Relaxed structures from a DFT study of interstitial Cu near the interface of amorphous Al2O3 on amorphous InGaZnO4

They can include metastable forms and reference structures, such as a clean host or a free molecule. Learned potentials proposed many of the starting structures, and made any amorphous part.

A periodic cell (Al104CuGa40In40O316Zn40, charge +1), relaxed in HSE06:
541
Lattice="11 11 0 -11 11 0 0 0 25.6374" pbc="T T T"
O -3.427 9.469 0.222
O 7.576 9.46 0.213
O 0.262 9.906 0.236
O 0.256 20.904 0.222
Ga -2.694 3.751 0.306
Ga -2.694 14.755 0.3
In 2.587 3.953 0.496
In 2.587 14.947 0.486
O -5.305 7.2 0.641
O 5.699 7.193 0.648
Zn 6.914 11.223 0.65
Zn -4.093 11.232 0.66
Zn 3.545 11.538 0.66
Zn -7.469 11.555 0.664
In -1.597 9.073 1.046
In -1.596 20.068 1.042
Ga -5.312 5.314 1.06
O -2.015 5.325 1.081
In -0.043 6.129 1.147
In -7.427 7.519 1.058
In 3.579 7.518 1.065
O 1.392 7.708 1.12
Ga -5.314 16.309 1.079
O -2.018 16.329 1.075
In -0.044 17.129 1.137
O 1.386 18.709 1.108
O -5.168 14.226 1.181
O 5.844 14.216 1.169
O 3.834 5.398 1.299
O 3.836 16.397 1.279
O -1.915 2.683 1.616
Zn -0.003 2.885 1.619
O -7.667 9.825 1.593
O 3.343 9.803 1.585
O 3.061 13.201 1.63
O -1.915 13.683 1.607
Zn -0.006 13.883 1.613
O 0.388 0.95 1.719
O 0.391 11.954 1.727
O -7.941 13.211 1.652
Zn -9.545 9.645 1.811
Zn 1.462 9.641 1.823
O 0.927 4.475 2.19
O 0.926 15.47 2.175
O -5.182 11.297 2.34
O 5.822 11.28 2.327
O -1.342 7.533 2.517
O -2.197 10.563 2.485
O 8.805 10.556 2.481
O -1.342 18.531 2.515
Ga -5.194 13.119 2.582
Ga 5.821 13.102 2.565
O -4.623 5.565 2.849
Zn -2.558 5.797 2.932
O -4.624 16.565 2.873
Zn -2.559 16.804 2.924
O -6.719 7.704 3.064
O 4.295 7.694 3.086
Ga -0.632 11.287 3.084
Ga 10.368 11.288 3.08
Ga 2.852 13.008 3.427
Zn -2.139 2.855 3.524
O 0.412 9.719 3.493
In -6.746 9.88 3.477
In 4.28 9.874 3.462
Ga -8.159 13.024 3.451
Zn -2.147 13.857 3.51
O 0.414 20.723 3.484
O 1.06 6.704 3.723
O 1.065 17.705 3.713
O -3.839 13.069 3.833
O 7.168 13.051 3.823
Ga -0.256 7.972 3.947
O -6.402 13.675 3.906
O 4.606 13.655 3.877
Ga -0.247 18.975 3.939
Ga 1.356 4.864 3.984
Zn -6.005 15.682 4.001
Zn 4.996 15.665 3.961
Ga 1.36 15.86 3.958
In -3.64 10.913 4.12
In 7.381 10.903 4.128
O 2.915 11.338 4.132
O -8.089 11.362 4.175
O -1.69 15.551 4.247
O -1.696 4.549 4.269
Zn 2.872 7.118 4.261
In -4.998 7.326 4.269
In 6.01 7.325 4.314
Zn 2.885 18.106 4.264
O 1.627 3.008 4.366
O -4.984 9.383 4.408
O 6.026 9.382 4.419
O 1.649 13.992 4.358
O -0.884 1.447 4.486
O -0.883 12.456 4.484
O 3.218 5.186 4.62
O 3.216 16.168 4.559
O -3.12 6.898 4.99
Zn -9.404 10.172 5.042
Zn 1.615 10.174 5.031
O -3.105 17.906 5.014
O -8.04 8.824 5.121
O 2.971 8.818 5.144
O -2.278 10.086 5.499
O 8.74 10.071 5.507
Ga -5.303 13.423 5.524
Ga 5.701 13.399 5.503
O 6.154 15.207 5.526
O -4.824 15.221 5.561
Zn 0.149 2.954 5.691
O -0.396 8.12 5.74
Zn 0.141 13.95 5.67
O -0.362 19.134 5.734
O 0.866 4.921 5.919
In -2.771 5.006 5.949
O -4.471 11.876 5.937
O 6.564 11.87 5.941
O 0.872 15.898 5.88
In -2.734 16.008 5.94
O -5.959 6.836 6.108
O 5.085 6.828 6.181
In 2.8 15.023 6.368
In 2.794 4.107 6.459
In -2.376 8.232 6.541
In -1.241 11.547 6.474
In 9.765 11.541 6.484
O 4.142 13.315 6.594
In -2.336 19.232 6.566
Zn 0.243 6.549 6.724
O -10.188 10.741 6.737
O 0.812 10.743 6.719
O -6.854 13.414 6.652
Zn 0.322 17.555 6.678
In -7.132 8.303 6.923
In 3.852 8.275 6.949
O -1.251 2.597 7.047
O -1.262 13.611 7.041
Zn 2.759 11.924 7.112
Zn -8.255 11.954 7.104
O 1.52 2.566 7.211
O 1.504 13.523 7.188
O -6.853 10.402 7.285
O 4.157 10.366 7.316
O -1.557 17.305 7.318
O -1.642 6.317 7.366
Zn -5.296 16.387 7.409
Zn 5.617 16.38 7.358
O 1.702 7.703 7.615
O 1.728 18.703 7.61
In -4.631 10.819 7.665
In 6.364 10.807 7.664
O -3.576 4.411 7.774
O -3.95 8.819 7.792
O 7.066 8.803 7.809
O -3.524 15.478 7.804
Ga 0.796 9.322 7.908
Ga 0.8 20.308 7.93
O 3.98 15.478 8.023
O 4.023 4.578 8.141
O -2.568 11.442 8.14
O 8.425 11.423 8.141
In 8.074 13.549 8.517
In -2.904 13.576 8.519
Ga -6.597 13.685 8.61
Ga 4.399 13.701 8.586
O -0.884 9.083 8.656
O -4.907 12.914 8.679
O 6.067 12.876 8.681
O -0.876 20.057 8.694
In 0.213 3.017 8.812
In 0.259 14.004 8.804
Zn -2.466 5.5 9.008
O -6.797 8.328 9.017
O 4.208 8.282 9.038
Zn -2.268 16.523 8.963
O -7.677 12.135 9.107
O 3.336 12.137 9.113
O -5.099 6.104 9.239
Ga -7.115 10.216 9.181
Ga 3.888 10.184 9.209
O -9.028 9.75 9.352
O 1.965 9.754 9.356
O -0.036 1.089 9.532
O 5.962 6.051 9.464
O -1.586 3.788 9.648
Zn 2.138 7.637 9.594
In -4.703 8.128 9.624
In 6.303 8.151 9.645
O -0.023 12.097 9.576
Zn 2.245 18.609 9.577
O -1.532 14.791 9.651
O 5.706 10.345 9.8
O -5.292 10.381 9.767
O 1.623 3.912 10.019
In -1.627 10.918 9.961
In 9.37 10.916 9.968
O 1.636 14.911 10.041
Ga -1.078 7.915 10.142
Zn -9.345 11.49 10.134
Zn 1.689 11.518 10.146
Ga 4.421 5.258 10.159
O -2.727 7.059 10.211
O -2.67 18.034 10.193
Ga -1.034 18.934 10.239
Ga 4.676 16.296 10.321
O 0.391 6.903 10.386
O -6.584 14.395 10.399
O 4.467 14.441 10.405
O 0.469 17.94 10.417
Zn -4.839 12.206 10.557
Zn 6.137 12.201 10.565
O -2.893 12.507 10.585
O 8.085 12.478 10.588
O 3.074 6.434 10.729
O 3.203 17.427 10.75
Ga 2.779 3.014 11.23
Ga 2.826 14.067 11.24
O -1.296 9.377 11.308
Zn -3.946 16.827 11.378
O -1.226 20.428 11.356
In 1.085 5.308 11.603
In 1.148 16.347 11.599
O -8.862 12.39 11.715
O 2.182 12.435 11.726
In -1.843 2.799 11.769
O 3.412 9.33 11.844
O -7.606 9.353 11.84
In -1.773 13.789 11.765
O -5.098 8.476 11.946
O 5.206 5.788 11.955
O -5.569 5.92 11.993
Zn -3.474 6.261 11.97
Ga -6.768 7.515 11.957
Ga 4.186 7.453 11.957
O 5.917 8.343 11.962
O -5.741 12.201 12.228
O 5.251 12.169 12.24
O -0.071 3.601 12.288
O -0.071 14.719 12.308
O -2.869 4.522 12.408
Zn -6.002 10.317 12.412
Zn 5.019 10.271 12.446
O -2.848 15.592 12.373
O 2.715 4.238 12.563
O 2.755 15.315 12.58
O -0.892 0.986 12.827
O -0.851 12.065 12.796
Cu -1.678 17.198 12.976
Ga 0.924 1.24 13.075
Ga -1.212 8.93 13.103
Ga 0.97 12.239 13.08
O -2.701 7.744 13.213
Ga -1.115 20.187 13.207
Ga -8.672 9.107 13.35
Ga 2.299 9.092 13.334
O -2.524 18.927 13.342
O 0.542 8.274 13.411
Zn 4.35 15.925 13.422
Zn 4.264 4.837 13.452
O 3.24 7.335 13.504
O 3.303 18.346 13.506
O 0.571 19.345 13.49
O 0.469 5.607 13.621
O 0.256 16.732 13.622
Ga 6.751 8.369 13.738
Ga -5.058 13.033 13.673
Ga 5.925 13.033 13.673
O -3.2 13.198 13.7
O 7.779 13.177 13.74
Ga -4.31 8.43 13.758
O 1.566 10.729 13.926
O -9.394 10.759 13.921
O -5.114 14.848 13.973
O 5.863 14.837 14.004
Al -3.251 4.047 14.06
Al 0.054 3.965 14.077
O 6.266 10.125 14.057
O -4.746 10.181 14.067
Al 0.069 15.007 14.115
Al -3.26 15.063 14.054
O 1.019 13.524 14.33
O 0.978 2.485 14.371
Al 0.637 6.966 14.63
O -1.507 9.936 14.594
Al 0.592 18.043 14.714
O 9.585 10.03 14.788
In -1.692 12.068 14.782
In 9.303 12.122 14.848
O -1.583 14.767 14.843
O -1.569 3.735 14.867
O -3.508 5.563 15.044
O -3.493 16.593 15.031
O -7.83 9.229 15.115
O 3.127 9.21 15.108
O -5.233 7.595 15.223
O 5.763 7.579 15.205
O 4.134 5.686 15.342
Al -7.33 7.499 15.321
Al 3.642 7.486 15.316
O 5.305 12.431 15.347
O -5.666 12.458 15.36
O 4.153 16.693 15.358
O -0.789 7.235 15.608
Al 6.18 10.91 15.643
O 1.971 6.75 15.715
Al -8.996 10.442 15.654
Al 1.974 10.421 15.676
Al -4.812 10.926 15.664
O 1.992 17.743 15.675
O 3.086 3.403 15.834
Al -5.147 5.676 15.825
O 3.094 14.4 15.844
Al -5.154 16.696 15.796
O -0.773 18.264 15.78
Al -1.151 8.968 16.045
O 0.689 15.287 15.997
Al 1.423 2.517 16.106
O 0.675 4.264 16.074
Al 2.452 5.043 16.097
Al -2.348 6.491 16.062
Al 1.424 13.528 16.076
Al 2.482 16.047 16.083
Al -2.376 17.53 16.13
O -3.176 11.337 16.203
O 7.783 11.364 16.22
O -8.718 12.001 16.33
O 2.247 11.999 16.311
Al -1.132 20.007 16.252
O -2.789 8.247 16.373
O 8.177 8.282 16.393
O 0.475 9.66 16.378
Al 4.617 13.746 16.407
Al -6.391 13.76 16.413
O 0.578 20.633 16.387
O -0.44 1.878 16.531
O -0.465 12.881 16.453
Al -1.16 3.578 16.692
Al -1.211 14.552 16.671
O -5.233 15.102 16.74
O -5.442 9.741 16.792
O 5.523 9.746 16.782
O 5.773 15.085 16.769
Al -4.463 8.21 16.929
Al 6.501 8.219 16.922
O -2.05 5.146 17.202
O -2.071 16.126 17.201
O -7.046 7.66 17.294
O 3.963 7.651 17.288
O -2.928 13.803 17.258
O 8.098 13.815 17.274
O -4.313 17.381 17.343
O -4.326 6.38 17.361
Al -3.701 4.328 17.628
Al -3.722 15.324 17.622
O -8.211 10.182 17.733
O 2.731 10.157 17.677
Al 4.191 9.301 17.842
Al -3.098 12.143 17.776
Al 7.882 12.159 17.787
O 2.517 5.214 17.862
Al -6.77 9.298 17.856
O -6.672 12.95 17.935
O 4.305 12.928 17.924
O 2.502 16.223 17.851
O 1.542 13.595 18.044
O 1.563 2.587 18.071
Al 0.987 9.582 18.091
Al 2.639 12.057 18.139
Al 1.065 20.593 18.084
Al -8.332 12.068 18.156
Al 2.74 6.873 18.344
Al 2.742 17.877 18.349
O -0.833 20.098 18.44
O -0.656 3.526 18.515
O -0.67 14.515 18.484
Al -0.107 1.786 18.611
O 1.386 7.949 18.571
O -0.793 9.098 18.582
O -4.505 11.523 18.65
Al -0.104 12.79 18.632
O 1.381 18.952 18.581
Al 1.159 4.305 18.661
O -4.267 8.485 18.713
O 6.697 8.478 18.711
O 6.48 11.529 18.657
O -1.665 11.807 18.742
O 9.323 11.806 18.739
Al 1.156 15.306 18.654
O -10.125 11.2 18.826
O 0.885 11.214 18.824
O 0.132 5.755 18.918
O 0.118 16.746 18.89
Al -3.803 17.78 19.144
Al -1.53 5.056 19.222
Al -3.788 6.777 19.153
Al -1.546 16.051 19.196
Al -0.304 18.436 19.244
O -3.529 4.751 19.336
O -2.05 6.838 19.33
Al -0.297 7.444 19.289
O -3.542 15.752 19.328
O -2.059 17.844 19.291
Al -5.863 12.512 19.478
Al 5.116 12.51 19.473
O -6.436 9.342 19.644
O 4.537 9.351 19.629
Al 9.485 10.29 19.614
Al -1.513 10.306 19.659
Al -4.612 9.959 19.801
Al 6.371 9.963 19.787
O 3.471 6.732 19.949
O -7.639 11.899 19.889
O 3.34 11.89 19.88
O 3.473 17.732 19.949
O 1.884 15.245 20.347
O 0.454 1.914 20.435
O 1.887 4.243 20.356
O -5.043 6.389 20.358
O 5.955 6.388 20.36
O 0.457 12.926 20.433
O 8.001 10.142 20.476
O -3 10.167 20.508
O -5.001 13.805 20.46
O 5.984 13.807 20.454
Al -6.145 7.764 20.749
Al 4.846 7.768 20.736
Al -10.032 11.2 20.705
Al 0.975 11.21 20.716
O -8.927 9.766 20.84
Al -4.846 15.625 20.8
Al 6.157 15.626 20.795
O 2.061 9.767 20.853
Al -7.238 10.477 20.94
Al 3.751 10.474 20.942
O -5.418 11.355 20.884
O 5.568 11.356 20.881
O -1.241 15.718 20.926
O -1.231 4.714 20.95
O 0.106 7.485 21.017
O 0.096 18.491 20.975
O -0.551 21.343 21.047
Al 2.955 5.476 21.069
O -0.556 10.39 21.088
Al 2.952 16.478 21.065
O 6.194 8.793 21.445
Al 1.295 2.996 21.474
O -4.791 8.784 21.461
Al 1.298 14.001 21.477
O 4.378 4.568 21.649
O 4.377 15.577 21.648
Al 0.059 5.785 21.812
Al 1.661 8.179 21.776
Al -4.396 12.666 21.822
Al 6.597 12.667 21.813
Al 0.044 16.795 21.785
Al 1.657 19.178 21.756
O -7.389 8.24 22.001
O 3.612 8.247 22.002
Al -3.404 9.623 22.138
Al 7.592 9.62 22.113
O 1.808 17.289 22.134
O 1.826 6.286 22.154
O 8.26 13.349 22.246
O -3.813 4.857 22.31
O -2.733 13.349 22.252
O -3.811 15.853 22.309
Al -2.127 4.203 22.395
Al -2.12 15.205 22.388
O -10.016 11.462 22.517
O 0.995 11.489 22.527
O -8.318 13.449 22.505
O 2.688 13.464 22.507
O 0.438 3.976 22.634
O 0.418 14.976 22.622
O -7.138 10.935 22.75
O 3.862 10.939 22.75
Al -0.401 21.233 22.848
Al -0.391 10.25 22.871
Al -6.862 14.355 22.918
Al 4.147 14.364 22.916
O -1.937 9.081 22.989
O 9.055 9.074 22.97
O -4.004 11.11 23.007
O 6.995 11.104 22.989
O -1.211 5.941 23.091
O -5.396 13.385 23.13
O 5.608 13.388 23.126
O -1.22 16.946 23.067
O 0.769 8.871 23.276
Al -8.547 11.842 23.294
Al 2.464 11.856 23.303
O 0.758 19.854 23.258
O -5.961 6.465 23.606
O 5.037 6.458 23.607
Al -6.852 7.928 23.629
Al 4.146 7.919 23.628
Al -4.418 5.766 23.714
Al 5.352 10.838 23.714
Al -5.651 10.85 23.724
Al -4.421 16.756 23.715
Al -1.722 18.463 23.749
Al -1.715 7.466 23.758
Al -2.301 12.727 23.869
Al 8.698 12.725 23.86
O -1.689 3.543 24.199
O -3.413 7.17 24.188
O -5.636 9.143 24.238
O 5.365 9.134 24.235
O -1.008 11.533 24.18
O 9.987 11.525 24.162
O -1.686 14.547 24.203
O -3.416 18.16 24.187
Al 0.1 3.921 24.325
Al 0.103 14.919 24.319
O -6.941 14.474 24.684
O 4.067 14.473 24.681
O 2.832 8.052 24.763
O 2.829 19.062 24.758
Al 1.044 8.398 25.009
O -8.87 11.525 24.953
O 2.137 11.521 24.958
Al -5.286 13.649 25.026
Al 5.716 13.639 25.02
Al 1.038 19.395 24.996
O -4.304 4.62 25.107
O -4.311 15.612 25.109
O 1.003 5.117 25.222
O -0.728 7.662 25.223
Al -4.446 8.224 25.183
Al 6.553 8.215 25.181
O -5.81 11.814 25.223
O 5.197 11.805 25.212
O -3.5 12.962 25.178
O 7.504 12.955 25.174
O 1.003 16.119 25.211
O -0.733 18.658 25.212
O 0.564 2.558 25.33
O 0.575 13.56 25.328
Al 0.422 0.734 25.484
Al 0.432 11.736 25.493
